DFT results

We ran r2SCAN meta-GGA on the (101̄0) surface plane of MoN₃TiV (P6̄2c, #190) and found that its surface energy is 3.25 J/m².